Computed values

[ωB97M-V//r2SCAN+rVV10] GaI3 on the (101) face of low-cristobalite SiO2 bearing 4.9 single silanol groups per nm², coverage 0.61 per nm², intact (remark: the same calculation in r2SCAN+rVV10 missed its lab check; counts from the monomer, though the vapour can be largely dimers): adsorption energy (negative if bound) = -1.19 eV
[r2SCAN meta-GGA] amorphous InGaZnO4 of low density (5.53 g/cm³), O atom (bonded to 1 In, 1 Ga and 1 Zn; to 2 In, 1 Ga and 1 Zn without the defect; 2.95 Å from the defect) at an O vacancy (charge 0; the missing O was bonded to 1 In and 2 Ga; nearest metals Ga at 1.6 Å, In at 1.7 Å, Ga at 2.5 Å, Zn at 3.0 Å and Ga at 3.5 Å) (remark: not checked against measurements; a learned potential made the glass; with the core hole its sign may differ): initial-state O 1s binding-energy shift (relative to its element's mean in the defect-free film) = 0.25 eV, initial-state O 1s binding-energy shift (relative to the same atom without the defect) = -0.08 eV